Simulation summary

With r2SCAN+rVV10, we obtain for the (12-32) surface of ScHfMnCo3 in R3m a surface energy of 2.51 J m⁻².

With r²SCAN, we obtain for Na2 O6 Ru1 Ta1 (001) in P2_1/c, no. 14 (remark: perhaps lowered by a distortion) a surface energy of 1.22 J m⁻².

Calculations on the (230) surface of Ni12Ga7GeAs4 in Pm (no spin) with r²SCAN yield a surface energy of 1.54 J m⁻².

Calculations on Cr2 F5 Na1 O1 (010) in Pmc2_1, no. 26 with r2SCAN+U yield a surface energy of 0.91 J m⁻².

With r2SCAN+rVV10, we obtain for B1 N1 O4 (140) in Pbcm, no. 57 a surface energy of 0.15 J m⁻².

Calculations on Co3 Ga4 (101) in P4/mmm, no. 123 with r²SCAN yield a surface energy of 1.72 J m⁻².

Calculations on the (101) surface of ZrMnNi in Amm2 with r²SCAN yield a surface energy of 2.08 J m⁻².

Calculations on Al1 Ge1 Mn4 Rh2 (114) in I4mm, no. 107 with r²SCAN yield a surface energy of 1.47 J m⁻².

With r²SCAN, we obtain for the (10-10) surface of Tb6CrSbTe in P-6 a surface energy of 0.83 J m⁻².

Calculations on Cr1 N12 Ta11 (10-14) in P-62m, no. 189 with r²SCAN yield a surface energy of 2.46 J m⁻².

Calculations on the (01-15) surface of MgBe12C5N2 in R-3m with r²SCAN (remark: may be polar) yield a surface energy of 1.82 J m⁻².

With r²SCAN, we obtain for the (0001) surface of Sc3Ru4Zn5 in P-3m1 a surface energy of 1.57 J m⁻².

Calculations on K3 Mn2 Sb3 Te1 Ti1 (001) in Cm, no. 8 with r2SCAN+rVV10 (remark: may be polar) yield a surface energy of 0.25 J m⁻².

With r²SCAN, we obtain for the (210) surface plane of stishovite (SiO2) a surface energy of 1.68 J m⁻². Experimentally, SiO2 (amorphous, fused silica) has a mean surface energy of 0.3 J/m² (approximate, solid-vapour).

Calculations on Ag1 Au1 Se2 (114) in P4_2/mmc, no. 131 with r²SCAN (remark: perhaps lowered by a distortion) yield a surface energy of 0.33 J m⁻².

Calculations on Fe1 Ge2 Ni2 (100) in Cm, no. 8 with r²SCAN yield a surface energy of 1.40 J m⁻².